Simulation summary

When the (001) face of monoclinic Pd₁₀Mn (C2/m, #12) (t_film = 17.7 Å) is calculated with r²SCAN (remark: doubtful), the work function is 4.68 eV.

When a neutral Sr vacancy in SrPd2In (P63/mmc) (32-atom cell, from the pure elements) is calculated with r2SCAN+SOC (remark: doubtful: it includes the strain energy of another functional's geometry), the formation energy is 3.49 eV.

When In2AlGaSe4 (P1) is calculated with HSE12s, the computed band gap is 0.61 eV.

When an In substitutional on Al in L12 Al₃U (1 in every 24 substituted) is calculated with LDA (remark: not the ground state), the substitution energy is 0.34 eV.

When neutral Nb on the Pb site in tetragonal NbHfPb₂O₆ (I4mm, #107) (30-atom supercell) is calculated with r²SCAN, the density of states within about 0.4 eV of the Fermi level is 0.288 states/eV per atom.

When a Se substitutional on Sn in 1T-SnS₂ (1 in every 9 substituted) is calculated with rVV10, the substitution energy is 2.02 eV.

When a neutral B interstitial in tetragonal RuV₂ (I4/mmm, #139) (27-atom supercell) is calculated with HSE06, the density of states within about 0.4 eV of the Fermi level is 0.594 states/eV per atom.

When A15 PtTi₃ is calculated with BLYP, the density of states within about 0.4 eV of the Fermi level is 1.294 states/eV per atom.

We ran AM05 on a Pb substitutional on Al in tetragonal AlGaCu₄TiSc (P4/mmm, #123) (1 in every 4 substituted) and found that its density of states within about 0.4 eV of the Fermi level is 0.334 states/eV per atom.

We ran TASK on the (010) face of orthorhombic CdBeSe₂ (Pna2₁, #33) (t_film = 11.9 Å) and found that its ionization potential is 6.23 eV.

When the (100) face of monoclinic LiAs (P2₁/c, #14) (t_film = 10.2 Å) is calculated with EV93, the ionization potential is 3.34 eV.

When the (100) face of orthorhombic Ru₂BaO₆ (Pbam, #55) (t_film = 6.0 Å) is calculated with GGA-PBEsol, the work function is 4.11 eV.

When WC-type NbN is calculated with SOGGA, the density of states within about 0.4 eV of the Fermi level is 0.154 states/eV per atom.

When the (100) surface of Ba2CoB2O6 (C2/m) (12.5 Å film) is calculated with r²SCAN (remark: not the ground state), the ionization potential is 3.19 eV.

We ran rVV10 on a free-standing 2D crystal of rhombohedral TaSe₂ (R3̄m, #166) (2-layer slab) and found that its density of states within about 0.2 eV of the Fermi level is 0.605 states/eV per atom.

We ran SevenNet-0 (machine-learned potential) on a neutral vacancy on the Ga sublattice (site 2 of 6) in monoclinic Al₂Ga₆As₃Sb₅ (Pm, #6) (supercell size: 32 atoms, reference: pure elements) and found that its formation energy is 1.29 eV.

We ran HSE06 on Te substituting for As (site 3 of 3) in Al7N2As5 (Cm) (1 in 10) (remark: doubtful: it includes the strain energy of another functional's geometry) and found that its substitution energy is 0.78 eV.

We ran r²SCAN on Fe2ZnGa (P4/mmm) and found that its density of states within about 0.4 eV of the Fermi level is 0.520 states/eV per atom, its spin polarisation near the Fermi level is -35.11 % and its largest spin moment on one atom is 2.734 μB.

When In9GaSn2 (Pmmm) is calculated with LDA (remark: doubtful: it includes the strain energy of another functional's geometry), the formation energy is 0.01 eV per atom.

We ran r²SCAN on the (11-20) surface of Hf4ZnInC2 (P-6m2) (4.9 Å film) and found that its work function is 3.51 eV.

When the (101̄0) face of hexagonal Ga₃Co₂RhZr₃ (P6̄2m, #189) (t_film = 6.0 Å) is calculated with r²SCAN, the density of states within about 0.2 eV of the Fermi level is 1.079 states/eV per atom.

We ran r²SCAN on a neutral vacancy on the Ca sublattice in tetragonal In₈RhCa₂ (P4/mmm, #123) (supercell size: 33 atoms, reference: pure elements) and found that its formation energy is 1.93 eV.

We ran HSE06 on the (112̄0) face of hexagonal In₃Ag (P6̄m2, #187) (t_film = 8.1 Å) (remark: doubtful: the cells may differ in a second way, such as a distortion that only some of them made, so their differences needn't come from the stated change) and found that its work function is 3.95 eV.

We ran MS-B86bl on monoclinic Ge₃SiC (Cm, #8) (remark: doubtful: it includes the strain energy of another functional's geometry) and found that its formation energy is 0.36 eV per atom.